[SevenNet-l3i5 (machine-learned potential)] hexagonal ordered SrAl0.75Ga0.25Ge (No. 187) (remark: doubtful: the cell and its end members may not have kept one structure): E_mix (ref. SrAlGe and SrGaGe, both P-6m2) = -1.026 meV/atom